Computed values

Formula, Space group, Case, Theory, Remark, Result
Zn2SSe, P3m1, "+2.4% biaxial strain in the (0001) plane, other dimensions held", PBEsol, -, strain energy E_s 11.36 meV atom⁻¹; mean in-plane normal stress in the tension-positive convention 3.653 GPa
tetragonal GeO₂, -, uniaxial strain ε = +2% along [100], PBEsol+D3(BJ), -, strain energy E_s 1.993 meV atom⁻¹; stress along the uniaxial loading direction (positive for tension) 3.506 GPa
CuAu-ordered AlGaAs2, P-4m2, -1.5% biaxial strain in the (110) plane, PBEsol, -, strain energy E_s 3.968 meV atom⁻¹; mean in-plane normal stress in the tension-positive convention -1.842 GPa
WReO6, Pmma, "+3% uniaxial strain along [100], other dimensions held", PET-OMAD-S (machine-learned potential), -, strain energy E_s 14.56 meV atom⁻¹; stress along the uniaxial loading direction (positive for tension) 11.28 GPa
tetragonal Ni₂Fe₂Mn, "P4/mmm, #123", uniaxial strain ε = -1.5% along [001], MEAM (force field), -, strain energy E_s 1.412 meV atom⁻¹; stress along the uniaxial loading direction (positive for tension) -2.546 GPa
beta-Zr₂N₂S, -, "[11̄00], [112̄0] shear strain component = +1.5%", PET-MAD-S 1.6 (machine-learned potential), -, strain energy E_s 0.437 meV atom⁻¹; tangential stress 0.682 GPa
1T-SnSe₂, "P3̄m1, #164", uniaxial strain ε = -1.5% along [11̄00], SevenNet-0+D3(BJ) (machine-learned potential), -, strain energy E_s 1.059 meV atom⁻¹; stress along the uniaxial loading direction (positive for tension) -0.908 GPa
rhombohedral Ti₂ZnMnO₆, "R3, #146", "[11̄00], [112̄0] shear strain component = +0.75%", MACE-MPA-0 (machine-learned potential), -, strain energy E_s 0.144 meV atom⁻¹; tangential stress 0.561 GPa
Fe2Co2PtNi3, Pmm2, -2.4% uniaxial strain along [100], EAM (force field), -, strain energy E_s 1.328 meV atom⁻¹; stress along the uniaxial loading direction (positive for tension) -1.366 GPa
rhombohedral ordered Cd₀.₅Hg₀.₅S₀.₅Te₀.₅, "R3m, #160", +3% biaxial (0001) strain at constant perpendicular cell length, PBE, -, strain energy E_s 14.29 meV atom⁻¹; mean in-plane normal stress in the tension-positive convention 2.265 GPa
rhombohedral ordered In₀.₂Ga₀.₈N, "R3m, #160", "(0001) biaxial strain, ε = -1.5%", GFN1-xTB (tight binding), -, strain energy E_s 3.753 meV atom⁻¹; mean in-plane normal stress in the tension-positive convention -3.026 GPa
LiHfZr2, Pmm2, +0.75% uniaxial strain along [001], MACE-MPA-0 (machine-learned potential), -, strain energy E_s 0.206 meV atom⁻¹; stress along the uniaxial loading direction (positive for tension) 0.407 GPa
W3GeSi5, Cm, -1.5% uniaxial strain along [010], r2SCAN, -, strain energy E_s 4.597 meV atom⁻¹; stress along the uniaxial loading direction (positive for tension) -7.211 GPa
MgW, Cmmm, -2% biaxial strain in the (010) plane, PBEsol, doubtful, strain energy E_s 11.72 meV atom⁻¹
monoclinic Sn₃GeSi₈, "Cm, #8", uniaxial strain ε = -2% along [010], PET-OMAD-S (machine-learned potential), -, strain energy E_s 3.007 meV atom⁻¹; stress along the uniaxial loading direction (positive for tension) -2.102 GPa
monoclinic AlGaInP₃, "Cm, #8", +1.6% biaxial (100) strain at constant perpendicular cell length, GFN1-xTB (tight binding), -, strain energy E_s 5.902 meV atom⁻¹; mean in-plane normal stress in the tension-positive convention 2.485 GPa
monoclinic CrMo₂Sc, "P2/m, #10", "(100) biaxial strain, ε = -1%", MACE-MPA-0 (machine-learned potential), -, strain energy E_s 2.349 meV atom⁻¹; mean in-plane normal stress in the tension-positive convention -2.408 GPa
hexagonal HgCaOS, "P6₃mc, #186", "(0001) biaxial strain, ε = +0.8%", SevenNet-0 (machine-learned potential), -, strain energy E_s 0.957 meV atom⁻¹; mean in-plane normal stress in the tension-positive convention 0.923 GPa
rutile HfO₂, "P4₂/mnm, #136", "-3% strain along the [100] axis, no transverse cell relaxation", WC, -, strain energy E_s 10.31 meV atom⁻¹; stress along the uniaxial loading direction (positive for tension) -8.373 GPa
monoclinic Zn₂MgO₃, "Cm, #8", "+2.4% strain along the [100] axis, no transverse cell relaxation", PBE, -, strain energy E_s 3.607 meV atom⁻¹; stress along the uniaxial loading direction (positive for tension) 4.177 GPa
rhombohedral V₂Ta₃Hf₂C₇, "R3m, #160", +2.4% biaxial (0001) strain at constant perpendicular cell length, MACE-MPA-0 (machine-learned potential), -, strain energy E_s 27.63 meV atom⁻¹; mean in-plane normal stress in the tension-positive convention 15.99 GPa
trigonal Cd₂CaAs₂, "P3̄m1, #164", -1.5% biaxial (0001) strain at constant perpendicular cell length, PBE, -, strain energy E_s 5.428 meV atom⁻¹; mean in-plane normal stress in the tension-positive convention -2.153 GPa
monoclinic ordered Sn₀.₂₅Si₀.₇₅O₂, "P2/m, #10", uniaxial strain ε = -1.5% along [001], rigid-ion Morse (force field), -, strain energy E_s 2.140 meV atom⁻¹; stress along the uniaxial loading direction (positive for tension) -4.967 GPa
trigonal ordered Hg₀.₅Zn₀.₅S, "P3m1, #156", "(0001) biaxial strain, ε = -2.4%", PET-OMat-S+D3(BJ) (machine-learned potential), -, strain energy E_s 8.872 meV atom⁻¹; mean in-plane normal stress in the tension-positive convention -2.655 GPa
tetragonal ordered Mg₀.₈Zn₀.₂O, "I4/m, #87", +2% biaxial (001) strain at constant perpendicular cell length, PBEsol, -, strain energy E_s 8.076 meV atom⁻¹; mean in-plane normal stress in the tension-positive convention 6.884 GPa
cubic SiO₂, "Fd3̄m, #227", "+2.4% strain along the [001] axis, no transverse cell relaxation", PET-OMAD-S (machine-learned potential), -, strain energy E_s 5.529 meV atom⁻¹; stress along the uniaxial loading direction (positive for tension) 4.288 GPa
monoclinic AlGa₂PAs₂, "Cm, #8", "(001) biaxial strain, ε = +2%", PET-OMAD-S (machine-learned potential), -, strain energy E_s 6.386 meV atom⁻¹; mean in-plane normal stress in the tension-positive convention 2.338 GPa
monoclinic ordered Sc₀.₁₂₅Ga₀.₁₂₅Al₀.₇₅N, "C2/m, #12", "(100) biaxial strain, ε = -0.75%", PET-OMat-S (machine-learned potential), -, strain energy E_s 1.237 meV atom⁻¹; mean in-plane normal stress in the tension-positive convention -3.054 GPa
tetragonal perovskite RuSrO₃, "I4/mcm, #140", uniaxial strain ε = +1% along [001], PET-OMat-S (machine-learned potential), -, strain energy E_s 0.688 meV atom⁻¹; stress along the uniaxial loading direction (positive for tension) 1.792 GPa
L10 FePt, P4/mmm, +1.6% biaxial strain in the (001) plane, WC, doubtful, strain energy E_s 7.211 meV atom⁻¹
rock-salt AlN, -, "(111) biaxial strain, ε = +2%", MEAM (force field), -, strain energy E_s 13.94 meV atom⁻¹; mean in-plane normal stress in the tension-positive convention 12.38 GPa
monoclinic ordered Ga₁.₅Al₀.₅O₃, "Cm, #8", "+2% strain along the [010] axis, no transverse cell relaxation", PBEsol, -, strain energy E_s 4.046 meV atom⁻¹; stress along the uniaxial loading direction (positive for tension) 6.599 GPa